Calculated properties

| Compound | Space group | System | Functional | Remark | Result |
|---|---|---|---|---|---|
| initially bare Ru(0001), after adsorbing 7.9 S per nm² | - | reaction S(g) → S(surface), 0.76 nm² cell | RPBE//r2SCAN+rVV10 | r2SCAN+rVV10 missed its lab check | mean energy change of the reaction on going from zero to this coverage -4.75 eV |
| clean molybdenum (110) surface | - | reaction SiMe2(nBu)(NMe2) → C8H20NSi* + H* (by C-H scission; SiMe2(nBu)(NMe2) = butyl(dimethylamino)dimethylsilane), 1.12 nm² surface unit cell, gas-phase pressure of 10 Pa | transition-state theory on optB88-vdW//r2SCAN+rVV10 | r2SCAN+rVV10 missed its lab check on sticking probabilities; assumes that the H is carried off; crowded by its periodic images | common logarithm of the net per-site reaction rate in s⁻¹ at 150 °C, competition from other reactions ignored 4.3; common logarithm of the net per-site reaction rate in s⁻¹ at 250 °C, competition from other reactions ignored 4.3; common logarithm of the net per-site reaction rate in s⁻¹ at 350 °C, competition from other reactions ignored 4.2; common logarithm of the net per-site reaction rate in s⁻¹ at 450 °C, competition from other reactions ignored 4.0 |
| H-terminated Si(110) | - | reaction GeCl4(g) + H* → GeCl3* + HCl(g) (exchange with a surface group; the two bonds swap partners) at a surface Si atom, simulation cell of area 1.25 nm² | HSE06-D3(BJ)//r2SCAN+rVV10 with a CCSD(T) cluster correction | not checked against measurements | energy change on reactant adsorption (adsorbed minus separated) -0.40 eV; reaction energy with reactants and products at infinite separation -0.08 eV; energy change on going from infinitely separated reactants to surface-bound products, before any desorb -0.30 eV; ΔE for desorption of the volatile product 0.22 eV |
| Hf(NMe2)4* on bare Ti(0001) | - | coverage 0.84 per nm², reacted: split into HfC8H23N4 (on Ti) and H (on Ti), 3 C-H bonds opened and 2 Hf-H bonds formed | rev-vdW-DF2 | the same calculation in r2SCAN+rVV10 missed its lab check; the program warned about an electronic state; other products may be lower | reactive adsorption energy E_ads vs. gas-phase adsorbate (more negative = stronger binding) -6.38 eV |
| O penetration into Ir(111) | - | most weakly bound O adatom at a coverage of 5.2 atoms/nm² (3 per cell), the rest remaining adsorbed, from its most stable surface site to its most stable subsurface site within 2.15 Å of the surface | r2SCAN+rVV10 + harmonic transition-state theory on rescaled rev-vdW-DF2 geometries and vibrations | not checked against measurements; rough, as the saddle is mainly a motion of other atoms | rate constant at 200 °C expressed as log₁₀(k/s⁻¹) -20.6; rate constant at 300 °C expressed as log₁₀(k/s⁻¹) -14.8; rate constant at 400 °C expressed as log₁₀(k/s⁻¹) -10.7 |
| gaseous Ti(OMe)4(PH3) | - | - | PBE0-D3(BJ) | - | dipole moment μ 0.71 D; energy of the highest occupied molecular orbital -7.62 eV; calculated frontier orbital energy gap 7.01 eV; ZPE 502.8 kJ mol⁻¹; molar entropy under standard conditions of pressure, 298 K 623 J/(mol K); harmonic ν̃ of the most intense IR band 1191 cm^-1 |
| monoclinic HfO2 | P21/c | Ba on Hf's site next to Si on Hf's site, charge -2, C1 symmetry, local vibrational mode: the 2nd highest of 2, mainly a stretch of O-Si | PBEsol at r2SCAN's lattice | its lab check passed, but had no case like this | mode frequency (harmonic) 846 cm^-1 |
| reaction RhCp(CO)2* + O* → Rh(CO)2* + cyclo[CH(O)CHCHCHCH]* on Rh(111) | - | - | optB88-vdW//rev-vdW-DF2 | this method puts whole depositions too far uphill | reaction energy with each species adsorbed separately 0.29 eV |
| the reaction Ti(CH3)2* + H* → Ti(CH3)* + CH4* on Si-terminated C54-TiSi2(111) | - | - | RPBE//rev-vdW-DF2 | this method puts whole depositions too far uphill | reaction energy with each species adsorbed separately -0.89 eV |
| Sc-doped polar orthorhombic Hf₀.₅Zr₀.₅O₂ (Pca2₁) with Sc on 6.25% of cation sites and charge-compensating vacancies on 1.56% of O sites | - | uniform cation-plane-crossing switching path through Pbcm (oxygen crosses), (111) film, ε_biax = -2%, one quasirandom Hf₁₅Zr₁₅Sc₂O₆₃ cell | r2SCAN+rVV10 | this method missed its lab check; real films switch at far lower fields | theoretical intrinsic coercivity from the steepest slope of the polarization-reversal path, forward 16.1 MV/cm; Ec,int from the path's maximum slope, backward direction 15.5 MV/cm |
| α-Al₂O₃ | - | interstitial N (Nᵢ), charge +2, spin 1/2, about C1 symmetry, nucleus: Al with 6 O at 1.84 to 2.03 Å, 2.6 Å from the atom with the most spin | DD-PBE0 on HSE06 geometries | a lower, rearranged state exists; the isotropic part lacks core polarization | ²⁷Al isotropic hyperfine coupling constant 16.8 MHz; ²⁷Al dipolar hyperfine coupling b (A∥ = a_iso + 2b) 1.72 MHz |
| amorphous oxide with a metal composition of In:Ga:Zn = 4:2:3 | - | O atom (bonded to 4 In; 3.10 Å from the defect) at interstitial H (charge -1; as a hydroxyl; nearest metals Zn at 2.3 Å, Zn at 2.5 Å, Zn at 2.7 Å, In at 2.7 Å and In at 2.8 Å) | r²SCAN | such values missed their lab check; a learned potential made the glass; it may ionize in a larger cell; metals trap two of the electrons, and in HSE06 such forms are almost never as stable as charge +1 | C_Q (e²qQ/h) of ¹⁷O -2.21 MHz; asymmetry ηQ of the quadrupole coupling tensor 0.18 |
| interstitial F at the Σ3 (112)[1-10] symmetric tilt grain boundary in fluorite CoSi2 | - | one solute per 1.04 nm² of boundary area | r²SCAN | not checked against measurements | lowest segregation energy relative to an interstitial site in bulk CoSi₂ (negative = favored) -2.56 eV |
| reaction CHI(g) + e⁻ → CH(g) + I⁻(g) | - | - | r2SCAN-D4//ωB97X-D3(BJ) | not checked against measurements; a ground state's spin is unsure | thermodynamic threshold (T = 0 K) -0.16 eV |
| gas-phase dissociative electron attachment e⁻ + ZrCl4(NCMe) → ZrCl4⁻ + MeCN | - | NCMe: acetonitrile | ωB97M-V//ωB97X-D3(BJ) | not checked against measurements | thermodynamic threshold (T = 0 K) -0.97 eV |
| third transition state in the aqueous cleavage of the Si-O bond of Si(OH)3-OSi(OH)F2 (a cluster model of SiO2) by HF with H3O⁺ | - | 3 further explicit waters, etchant at 1 mol/L, its parts already together, associative path; at this point: Si-O breaks and H transfer | B3LYP-D4/C-PCM | - | distance between the central Si and the leaving O 2.220 Å; magnitude of the unstable-mode frequency 116 cm^-1 |